{"formula": "Ni3Pd13", "sg": "Amm2", "xc": "HSE", "calculated bandgap energy [eV]": 0.00}
{"formula": "Li2PbGeSe4", "sg": "I-42m, #121", "xc": "HSE", "calculated bandgap energy [eV]": 2.37}
{"formula": "Ba2Pt4BiSb3", "sg": "P-4m2, #115", "xc": "HSE", "calculated bandgap energy [eV]": 0.00}
{"formula": "PmHBr2", "sg": "R3m", "xc": "HSE", "remark": "4f levels left out", "calculated bandgap energy [eV]": 4.61}
{"formula": "InRu2O6", "sg": "P-3m1", "xc": "HSE", "calculated bandgap energy [eV]": 0.59}
{"formula": "La2SF4", "sg": "R-3m, #166", "xc": "HSE", "calculated bandgap energy [eV]": 4.85}
{"formula": "TaMoIr6", "sg": "P-6m2", "xc": "r²SCAN", "calculated bandgap energy [eV]": 0.00}
{"formula": "HfPt2Au", "sg": "Pmmn, #59", "xc": "r²SCAN", "calculated bandgap energy [eV]": 0.00}
{"formula": "CaCo4As12", "sg": "Im-3, #204", "xc": "HSE", "calculated bandgap energy [eV]": 0.00}
{"formula": "AgTeSe4", "sg": "P2/c, #13", "xc": "HSE", "calculated bandgap energy [eV]": 0.00}
{"formula": "Ca3Br5Cl", "sg": "Cmmm", "xc": "HSE", "calculated bandgap energy [eV]": 5.82}
{"formula": "C7H13NO8", "sg": "P21", "xc": "HSE", "calculated bandgap energy [eV]": 6.15}